[DFT-PBEsol] CrS6W [P4/mmm, no. 123] (remark: doubtful: the run may have ended in a false, metastable or unconverged electronic or spin state): net magnetic moment μ = 0.00 μB/atom
[SevenNet-l3i5 (machine-learned potential)] AuBe5-type ZrNi5 [F-43m]: V/N = 12.5 Å^3/atom
[DFT-PBE] Al4Ni3Pt [P4/mmm, no. 123], biaxial ε∥ = -1%, (100) plane: V/N = 12.7 Å^3/atom
[r2SCAN+SOC] Pb3SSe2SnTe [Pmm2, no. 25] (remark: doubtful: it includes the strain energy of another functional's geometry): E_form = -0.50 eV per atom